1. FeCoB2 (iron cobalt boride) in Amm2, No. 38: DFT (PBE) energy of formation -0.35 eV/atom
2. corundum-type indium oxide in R-3c, No. 167: DFT (PBEsol) energy of formation -1.62 eV/atom; vs lab value: formation enthalpy -925.92 kJ/mol (α, 298 K)
3. GaSbSe2Te in R3m, No. 160, atomically thin sheet, 1 layer: PET-MAD-S 1.6 (machine-learned potential) (remark: doubtful: it includes the strain energy of another functional's geometry) energy of formation -0.31 eV/atom
4. K3NaGa6 intermetallic in I4mm, No. 107: DFT (PBE) (remark: doubtful: it includes the strain energy of another functional's geometry) energy of formation -0.10 eV/atom
5. alpha-cristobalite SiO2 in P41212: DFT (PBE) (remark: doubtful: it includes the strain energy of another functional's geometry) energy of formation -2.79 eV/atom; vs lab value: formation enthalpy -909.5 kJ/mol (α-cristobalite, 298 K)
6. HfTi2VO8 in P2/m: DFT-LDA (remark: doubtful: it includes the strain energy of another functional's geometry) energy of formation -3.48 eV/atom
7. BiSbSc2Se4Te2 in Cm, No. 8: PBE+D3(BJ) energy of formation -0.94 eV/atom
8. LuNi2B2C in I4/mmm: DFT (PBEsol) (remark: doubtful: it includes the strain energy of another functional's geometry) energy of formation -0.53 eV/atom